Computed values

| formula | space group | system | functional | K_0 [GPa] | expt. |
|---|---|---|---|---|---|
| LaNiZn2 | Cmcm | - | DFT (PBE) | 73 | - |
| Cs3Ag3BiAs (cesium silver bismuth arsenide) | R3m, rhombohedral | - | r2SCAN+rVV10 | 20 | - |
| Ca2HgTeO6 | P21, monoclinic | spin-unpolarized | r2SCAN meta-GGA | 128 | - |
| AlOF | P-3, trigonal | spin-unpolarized | r2SCAN+rVV10 | 80 | - |
| Ta3WC2As2 | P3m1, trigonal | - | r2SCAN meta-GGA | 232 | - |
| Cs2KRhF6 (cesium potassium rhodium fluoride) | Fm-3m, cubic | - | r2SCAN meta-GGA | 41 | - |
| rock-salt YSe | Fm-3m | - | DFT (PBE) | 79 | bulk modulus 82 GPa |
| Li2BeS2 | P-4m2 | - | DFT (PBE) | 61 | - |
| Ba-Hg-Bi compound Ba2HgBi2 | Ibam, orthorhombic | - | r2SCAN+rVV10 | 32 | - |
| KU4O9(OH)3 | R3, rhombohedral | - | r2SCAN+U | 47 | - |
| CuAlCl4 (copper aluminum chloride) | P-42c, tetragonal | - | r2SCAN meta-GGA | 15 | - |
| EuAuGe | P-6m2 | - | r2SCAN meta-GGA | 65 | - |
| rhodonite (CaMn4Si5O15) | - | - | r2SCAN+U | 108 | - |
| Ni2ZrAl | Fm-3m | - | r2SCAN meta-GGA | 164 | - |
| Be3SiO5 | P21, monoclinic | - | r2SCAN meta-GGA | 133 | - |
| PaSb2 (protactinium antimonide) | P4/nmm, tetragonal | - | r2SCAN+rVV10 | 91 | - |